- Cd2Zn3S2Se3 [R3m], (11-20) surface, 4.0 Å film: r²SCAN+D4 γ_surf 0.41 J/m2